| crystal | symmetry | theory | average distance from the K site to its 6 nearest neighbors [Å] |
|---|---|---|---|
| In1 K3 O6 Tl2 | No. 12 | r²SCAN | 2.718 |
| Br1 H4 I1 K6 | No. 12 | r²SCAN | 3.074 |